Calculated properties

| Formula | Case | Theory | Remark | Result |
|---|---|---|---|---|
| reaction 3/2 [RhCl(CO)2]2(g) + 11/2 SiH4(g) → Rh3Si4(s) + 3/2 SiCl2(g) + 6 CO(g) + 11 H2(g) | - | RPBE//rev-vdW-DF2 | this method missed its lab check, putting depositions too far uphill | ΔE_elec of reaction 0.16 eV |
| reaction Ni(tmeda)Cl2* → Ni(tmeda)Cl* + Cl* on Ni/Si-terminated NiSi(111) precovered with 5.2 CH3 per nm² | 1.54 nm² cell, tmeda: tetramethylethylenediamine | harmonic transition-state theory on RPBE//rev-vdW-DF2 | DFT didn't follow the whole path; may be too fast, as any rise to the separated fragments isn't counted; may be bound too weakly, as this method favours another spin | log10(sr) at 300 °C, with sr the reactive sticking coefficient without blocking by the layer -24.3 |